Computed values

CuAu$_4$ in I4/m, No. 87, (100) facet, 6.4 Å slab by vdW-DF-cx → WF 4.86 eV
antimony trisulfide (Sb$_2$S$_3$), nanosheet by r2SCAN → VBM depth below vacuum 5.30 eV
PtRhCa$_6$ in P$\bar{3}$1c, No. 163, neutral Pt vacancy (V$_\text{Pt}$), 32-atom simulation cell, with respect to the elemental phases by MS-PBEl (remark: doubtful: it includes the strain energy of another functional's geometry) → formation energy E$_f$ 1.74 eV
SnCuBa in C2/m, No. 12, (010) facet, 8.7 Å slab by SevenNet-0 (machine-learned potential) → surface formation energy 0.63 J/m²